DFT results

ReO3-type calcium hexafluorozirconate by r²SCAN => average volume per atom 19 Å³ per atom
scheelite-type CaMoO4 (space group I41/a) by r²SCAN => E_form -2.8 eV/atom; vs measured: formation enthalpy = -1546 kJ/mol, or -2.6705 eV/atom (tetragonal, 298 K)